Calculated properties

NiCl2 adsorbed on Al/Ni-terminated NiAl(110) precovered with 3.2 CH3CH(CH2)CH3 per nm², 0.94 nm² cell; r2SCAN+rVV10//rev-vdW-DF2 (remark: the same calculation in rev-vdW-DF2 missed its lab check on clean surfaces; it may split as it lands); energy of adsorption (negative = exothermic): -2.83 eV; ΔΔE_ads vs. clean surface (positive = weaker binding): -0.06 eV
IrH(CO)₄ on O-precovered Ir(111) (7.8 O/nm²), slab cell with a surface area of 1.03 nm²; RPBE//rev-vdW-DF2 (remark: the same calculation in rev-vdW-DF2 missed its lab check on clean surfaces; the layer rearranges into a higher form than its reference, and a lower one may exist; an adsorbed state may be short-lived); energy of adsorption (negative = exothermic): 0.82 eV